Simulation summary

At the HSE level, the niobium selenide Nb₅Se₄ (#87) shows a near-Fermi-level density of states (DOS, window half-width ≈ 0.2 eV) of 0.382 states/eV per atom. According to GGA-PBEsol, the hafnium zirconium molybdenum oxide Hf₂ZrMoO₈ (#111) has a volume per atom of 11 A^3/atom. At the HSE level, SnGe₂SiS₈ (#81) shows a calculated minimum direct energy gap of 3.484 eV and a median of the energy distribution of optical transitions of 6.688 eV. At the rev-vdW-DF2 level, C₆H₂Br₂N₂O (#19) (pressure: 4 GPa) shows a me* of 3.42 m0.